Computed values

DFT (r2SCAN) run on olivine-type ZnEr₂S₄ finished: ΔE(VB1–VB2) = 0.00 eV